{"compound": "ordered Zr0.5Ti0.5O2", "space_group": "I-4m2", "method": "r2SCAN", "volumetric mass density [g cm⁻³]": 4.37, "decomposition energy ΔEd (compound minus competing phases) [meV atom⁻¹]": 56, "cohesive energy [eV atom⁻¹]": 7.10, "experimental value": "Zr0.5Ti0.5O2 (orthorhombic, Pbcn): density 5.15 g/cm³ (theoretical density from unit cell)"}
{"compound": "ZnCaOTe", "space_group": "P63mc", "method": "HSE06", "E_form [eV atom⁻¹]": -1.7}
{"compound": "Cu4TiS4", "space_group": "I-42m", "method": "r2SCAN, on the structure from HSE06", "high-frequency dielectric constant calculated with r2SCAN": 8.69}
{"compound": "Tl2LiKO4", "space_group": "I-42m", "method": "r2SCAN", "E_form [eV atom⁻¹]": -1.1}
{"compound": "HgRb2S2", "space_group": "Ibam", "method": "r2SCAN", "volumetric mass density [g cm⁻³]": 4.46, "cohesive energy [eV atom⁻¹]": 2.53}
{"compound": "LaPd2Si2", "space_group": "I4/mmm", "method": "r2SCAN", "volumetric mass density [g cm⁻³]": 7.41, "cohesive energy [eV atom⁻¹]": 5.25, "density of states at the Fermi energy [per eV per atom]": 0.46}
{"compound": "ScVF6", "space_group": "Fm-3m", "method": "r2SCAN+U", "remark": "the magnetic order is undecided", "maximum magnetic moment on an individual atom [μ_B]": 1.54, "magnetization [T]": 0.00, "energy of the lowest non-ferromagnetic order relative to the ferromagnetic state [meV per magnetic atom]": 0.0}
{"compound": "FeAc2LiO6", "space_group": "Fm-3m", "method": "r2SCAN+U", "bulk modulus B [GPa]": 150}